Computed values

The reaction SiCl4(g) → SiCl3* + Cl* (dissociative adsorption; SiCl3 goes to the Si atom and Cl to the C atom) at an atom of a step's edge and a top atom bonded to it (bare C and bare Si) on 4H-SiC(0001) with single-bilayer steps and hydrogen passivation everywhere but the reaction site (slab model with a 2.62 nm² lateral cell) was studied in r2SCAN+rVV10, where its zero-point correction to the adsorption energy before reaction equals 0.02 eV and its zero-point correction to the reaction energy (from the separated reactants to the product) equals 0.03 eV.
Within r2SCAN+rVV10, the etch step *GaCl + HCl(g) → *GaCl-Cl + H (on 1 N) (HCl splitting its H-Cl bond) on GaN(0001), with three Cl for every four top Ga atoms (initial d(N–Ga) = 1.93, 1.94, 1.95, 1.98 Å at one N site, 1.05 nm² supercell) (remark: the polar slab has an unscreened field) is found to have a zero-point correction to the adsorption energy before reaction of 0.03 eV and a zero-point correction to the reaction energy (from the separated reactants to the product) of 0.16 eV.
Within r2SCAN+rVV10, the etch step COF2(g) → COF (on 1 N and 1 Si) + F (on 1 Si) (COF2 breaking its C-F bond) on pristine β-Si3N4(0001) (simulation box with 1.50 nm² in-plane area) (remark: the path starts from an adduct; the surface is metastable, as it has a lower form) is found to have a zero-point correction to the adsorption energy before reaction of 0.07 eV.
The reaction O-AlMeCl* + NH3 → O-AlCl(NH2)* + CH4 (co-reactant's ligand exchange; following O-H* + AlMe2Cl → O-AlMeCl* + CH4; the grafted Al is bonded to one O and one OH of the surface) on OH-terminated α-cristobalite SiO2(101), 4.9 single SiOH/nm² (slab model with a 1.63 nm² lateral cell) was studied in r2SCAN+rVV10, where its zero-point correction to the adsorption energy before reaction equals 0.12 eV and its zero-point correction to the reaction energy (from the separated reactants to the separated products) equals 0.01 eV.
Within r2SCAN+rVV10, the reaction In(CH3)3(g) → In(CH3)2* + CH3* (dissociative adsorption; In(CH3)2 goes to the N atom and CH3 to the Al atom) at two top atoms that surface each other across a trough (bare Al and bare N) on adsorbate-free AlN(10-10) (slab model with a 1.23 nm² lateral cell) is found to have a zero-point correction to the adsorption energy before reaction of 0.00 eV and a zero-point correction to the reaction energy (from the separated reactants to the product) of -0.01 eV.
Within r2SCAN+rVV10, the ligand transfer F* + TiCl4 → Cl* + TiFCl3, which hands Cl to a top Ga atom (originally bonded to 5 F) on GaF3(01-12) at its fivefold site (periodic surface cell, 2.01 nm² in area) is found to have a zero-point correction to the adsorption energy before reaction of 0.04 eV.
The reaction SiH2Cl2(g) → SiH2Cl* + Cl* (dissociative adsorption; the two halves go to facing atoms of two dimer rows) at whichever two nearby dimer atoms give the lowest path (bare Ge and bare Ge) on clean Ge(001)-2×1, strained by −3.0% in its plane (2.41 nm² cell) was studied in r2SCAN+rVV10, where its zero-point correction to the adsorption energy before reaction equals 0.01 eV and its zero-point correction to the reaction energy (from the separated reactants to the product) equals 0.01 eV.
Within r2SCAN+rVV10, the reaction AlMe3 → AlMe2* + Me* (dissociative adsorption) on bare Ru(0001) surface (slab model with a 1.01 nm² lateral cell) is found to have a zero-point correction to the adsorption energy before reaction of 0.01 eV and a zero-point correction to the reaction energy (from the separated reactants to the product) of 0.01 eV.